First-principles data

With GW (G0W0@PBEsol), we obtain for HfSnO4 in Cmmm (-1.2% uniaxial strain along [100]) a calculated Eg of 4.07 eV.
With PBEsol, we obtain for Hf3Si3N8 in C2, #5 a calculated Eg of 1.74 eV.
With GW (G0W0@PBEsol), we obtain for SnGeSe2 in P21/m a calculated Eg of 0.75 eV.
With optB86b-vdW, we obtain for BaSrHf2O6 in Fm-3m, #225 (at the lattice parameters of BaSrTi2O6) a calculated Eg of 3.91 eV.